r2SCAN+U run on Ca5V3O12 (Pnma) finished: volume = 14.1 Å³ per atom
r2SCAN+rVV10 run on AgV2S4 (P3m1) finished: net magnetic moment = 0.00 μB per atom
RPA, on RPBE's structures run on LaAlGe (I4_1md), (112) facet finished: adsorption energy of CO in the RPA = -0.34 eV
r2SCAN+U+rVV10 run on inverse spinel NiGa2O4 (Imma) finished: formation energy = -1.95 eV per atom
r2SCAN, averaged at 300 K, over all directions run on Mg2ZnO3 (Immm) finished: mean hole mass = 2.07 mₑ
r2SCAN run on BaPb3Bi (R3m), (0001) facet (remark: on the second side of (0001), next to Ba and Pb) finished: barrier to splitting gaseous H2 in r2SCAN = 1.313 eV, energy of H2's fragments side by side in r2SCAN = -0.25 eV
RPA, on RPBE's structures run on δ-NiIn, (110) facet finished: adsorption energy of H in the RPA = -0.20 eV, adsorption energy of CO in the RPA = -0.83 eV, adsorption energy of H less that of CO in the RPA = 0.64 eV
r2SCAN run on Heusler Co2MnSb (Fm-3m) finished: shear modulus = 89 GPa, Young's modulus = 230 GPa
r2SCAN run on Ni3O4 (Fd-3m), (100) surface finished: work function = 5.49 eV
r2SCAN run on Zr3S (Cmcm) finished: bulk modulus = 123 GPa
HSEsol run on Ca7TiSn4Se16 (C2/m) finished: theoretical band gap = 0.00 eV
r2SCAN run on La2MgCu2 (P4/mbm), (211) facet finished: surface energy = 0.91 J/m²
r2SCAN run on HfCuSi2 (P4/nmm), (102) facet finished: surface energy = 1.78 J/m²
r2SCAN run on LaSi (Cmcm) finished: mean energy of a set of vacancies = 1.72 eV
r2SCANh run on Cu3VTe4 (P-43m) finished: volume = 25.9 Å³ per atom
r2SCAN+rVV10 run on Ag4Cd (I4/m) finished: bulk modulus = 106 GPa
r2SCAN run on CeVO3 (Pnma), (121) facet finished: surface energy = 1.31 J/m²
r2SCAN+rVV10 run on K2Th2Se5 (Cmcm), (130) facet finished: surface energy = 0.58 J/m²
r2SCAN run on Cu2MnTe2 (F-43m) finished: energy of the cheapest swap of two unlike atoms = 0.30 eV
r2SCAN run on YZr3N4 (Pm-3m), (100) surface finished: adsorption energy of F by r2SCAN = -2.734 eV
r2SCAN+rVV10 run on Na6TlI8 (Fm-3m) finished: density = 4.36 g/cm³, energy above competing phases = 32 meV/atom, cohesive energy = 2.62 eV/atom, states at Fermi level = 0.33 per eV per atom
r2SCAN+rVV10 run on CaAs2P (P-1), (100) facet finished: ionization potential = 3.41 eV
RPBE run on Pd16S7 (I-43m), reactions: hydrogen, pH: 14 finished: limiting potential of hydrogen evolution in RPBE = -0.16 V, free energy of adsorbed H in RPBE = -0.16 eV
r2SCAN run on Zr3Ga (P4_2/n) finished: bulk modulus = 103 GPa